Computed values

a-HfO2 (6.7 OH/nm²), reaction [C2H3O2]* + HfCp(OMe)3 → OMe* + [C2H3O2]Hf(C5H5)(OMe)2* (HfCp(OMe)3 = (cyclopentadienyl)trimethoxohafnium) at a full inhibitor layer of acetic acid (bound by AcOH + OH* → C2H3O2* + H2O; 6.7 per nm²), less one molecule per cell,, A = 1.19 nm², P = 10 Pa by transition-state theory on HSE06-D3(BJ)//r²SCAN+rVV10 (remark: not checked against measurements; a higher saddle may lie on the way; an unconfirmed saddle; one patch of a glass that a learned potential made; with estimated vibrations) => log10 of the net rate per site in s⁻¹, ignoring competing reactions (150 °C) -13.9, log10 of the net rate per site in s⁻¹, ignoring competing reactions (250 °C) -12.7, log10 of the net rate per site in s⁻¹, ignoring competing reactions (350 °C) -11.9